Simulation summary

r²SCAN predicts that CsGdMo<sub>2</sub>O<sub>8</sub> (P2/c, no. 13) (evaluated at temperature T = 300 K) has a median mean free path of heat-carrying phonons of 2.5 nm, a thermal-conductivity-weighted median phonon group velocity of 1.6 km s⁻¹ and a median heat-carrier lifetime of 1.9 ps.
r²SCAN predicts that LiCaAlN<sub>2</sub> (P2<sub>1</sub>/c, no. 14) (evaluated at temperature T = 600 K) has a 50% quantile of the κ<sub>L</sub>-weighted phonon frequency distribution of 99 cm⁻¹ and a 90% quantile of the κ<sub>L</sub>-weighted phonon frequency distribution of 254 cm⁻¹.
r²SCAN predicts that CuAl<sub>2</sub>CrTi<sub>2</sub>S<sub>8</sub> (Cm, no. 8) (remark: may be too low, without LO-TO splitting) has a maximum phonon frequency of 454 cm⁻¹.
r²SCAN with spin–orbit coupling predicts that free holes in chalcopyrite copper indium sulfide (I-42d, no. 122) (remark: The undoped crystal's own electrons and holes change the coefficient by 10 μV/K or more up to 10¹⁹ per cm³ at 600 K and up to 10²⁰ at 900 K, and the second set's often at heavier doping and lower temperature too. Those values, of which some even have their sign reversed, hang on the gap, and on giving electrons and holes the same relaxation time. r2SCAN usually makes a gap too narrow. HSE06 gives these bands a gap of 1.19 eV) has a peak relaxation-time-normalized power factor at 300 K of 17 ×10¹⁰ W/(m K² s), a peak relaxation-time-normalized power factor at 600 K of 44 ×10¹⁰ W/(m K² s) and a peak relaxation-time-normalized power factor at 900 K of 66 ×10¹⁰ W/(m K² s).
r²SCAN gives the Ir 4f photoelectron line of layered perovskite distrontium iridium tetroxide (reference: iridium, in space group 225) a binding energy relative to the Fermi level of 61.27 eV, a core-level ΔE<sub>b</sub> of 0.47 eV, an initial-state contribution to the core-level shift of 0.38 eV and a screening contribution to the core-level shift of 0.08 eV.
r²SCAN gives ScGaS<sub>3</sub> (Pnma, no. 62) (evaluated at temperature T = 600 K) a 50% quantile of the κ<sub>L</sub>-weighted phonon frequency distribution of 47 cm⁻¹ and a 90% quantile of the κ<sub>L</sub>-weighted phonon frequency distribution of 118 cm⁻¹.
r²SCAN with spin–orbit coupling gives Li<sub>3</sub>LaBi<sub>2</sub> (P-3m1, no. 164) (remark: The undoped crystal's own electrons and holes change the coefficient by 10 μV/K or more up to 10¹⁹ per cm³ at 300 K, up to 10²⁰ at 600 K and up to 10²⁰ at 900 K, and the second set's often at heavier doping and lower temperature too. Those values, of which some even have their sign reversed, hang on the overlap, and on giving electrons and holes the same relaxation time. r2SCAN can close a real gap. HSE06 gives these bands no gap) an electrical conductivity per relaxation time σ/τ of the undoped material at 300 K of 2.1 ×10¹⁸ per Ω m s, an electrical conductivity per relaxation time σ/τ of the undoped material at 600 K of 5.5 ×10¹⁸ per Ω m s and an electrical conductivity per relaxation time σ/τ of the undoped material at 900 K of 10 ×10¹⁸ per Ω m s.
r²SCAN gives CaPd<sub>5</sub>Si<sub>2</sub> (Immm, no. 71) a T<sub>c</sub> assuming an effective Coulomb repulsion μ* of 0.10 of 0.16 K and a T<sub>c</sub> assuming an effective Coulomb repulsion μ* of 0.16 of 0.00 K.
r²SCAN+rVV10 gives Ag2MnAlTe4 (I-4) an rms atomic displacement of silver per Cartesian direction at 0 K of 0.053 angstrom, an rms atomic displacement of manganese per Cartesian direction at 0 K of 0.053 angstrom, an rms atomic displacement of aluminum per Cartesian direction at 0 K of 0.058 angstrom and an rms atomic displacement of tellurium per Cartesian direction at 0 K of 0.045 angstrom.
r²SCAN with spin–orbit coupling gives conduction electrons in LiMgAuSn (F-43m, no. 216) (remark: The undoped crystal's own electrons and holes change the coefficient by 10 μV/K or more up to 10²¹ per cm³ at 300 K, up to 10²¹ at 600 K and up to 10²¹ at 900 K, and the second set's often at heavier doping and lower temperature too. Those values hang on the overlap, and on giving electrons and holes the same relaxation time. r2SCAN can close a real gap. HSE06 gives these bands no gap) a peak relaxation-time-normalized power factor at 300 K of 0.059 ×10¹⁰ W/(m K² s), a peak relaxation-time-normalized power factor at 600 K of 0.94 ×10¹⁰ W/(m K² s) and a peak relaxation-time-normalized power factor at 900 K of 4.2 ×10¹⁰ W/(m K² s).
r²SCAN gives LiH2C5O4 (P-1) an average phonon frequency of the Li atoms of 418 cm⁻¹, an average phonon frequency of the H atoms of 1657 cm⁻¹, an average phonon frequency of the C atoms of 922 cm⁻¹ and an average phonon frequency of the O atoms of 514 cm⁻¹.
r²SCAN gives IrAsSe (Pca2<sub>1</sub>, no. 29) (evaluated at temperature T = 300 K) a wavenumber below which modes carry 50% of the heat in a polycrystal with 100 nm grains of 91 cm⁻¹ and a wavenumber below which modes carry 90% of the heat in a polycrystal with 100 nm grains of 173 cm⁻¹.